We ran HSE03 on rhombohedral WNb₃ in R-3m, No. 166 and found that its D(E) averaged from about 0.4 eV below to about 0.4 eV above EF is 1.001 states/eV per atom.